First-principles data

With r2SCAN ΔSCF on r2SCAN+rVV10 geometries, we obtain for a surface Hf atom (bonded to 6 O, and to N of the adsorbate; 1.8 Å below the adsorbate-free surface's top heavy atom; one of 2 alike) beside the adsorbed product of the step O-Zr(NMe2)3* + H2O → O-Zr(NMe2)2(OH)* + HNMe2 (earlier: Zr(NMe2)4 binds at O-H and loses NMe2 as HNMe2) on hydroxylated monoclinic HfO2 (-111) facet with 2.3 terminal OH and 2.3 μ-OH groups per nm² (adsorbed at an areal density of 0.76/nm²) (remark: its lab check passed, but had no case like this; its calibration, in a metal, may not carry over; the product may have lower forms; less sure for a transition metal in a compound) a core-level Hf 4f7/2 binding energy (from the vacuum level of the adsorbate-free surface, calibrated to one measured line) of 21.33 eV.